Calculated properties

Within r2SCAN meta-GGA, the recoil ejection of AlF from the surface of F/Al(111) at a coverage of 4.8 atoms/nm² (AlF with 3 Al-F bonds to the surface given a translational kick straight out along the normal, its Al starting 1.63 Å under the highest atom, in a 0.83 nm² cell at 0 K) is found to have a mean length of its Al-F bonds to the surface before the kick of 1.72 angstrom, an intragroup Al-F bond length before the kick of 1.63 angstrom, a pre-recoil total Bader charge of the fragment of 1.67 e, a pre-kick Bader charge of the kicked Al of 2.51 e and a mean Bader charge ⟨q_F⟩ of its bonding partners before the recoil of -0.92 e.